{"compound": "a single Ir adatom at an A step (with a square microfacet), with Si in every second site of its edge, of Ir(111)", "method": "r2SCAN+rVV10", "remark": "this method missed its lab check on metal adatoms; the added element's arrangement is assumed", "adsorption energy at the step foot, relative to the free atom (negative = bound) [eV]": -7.099}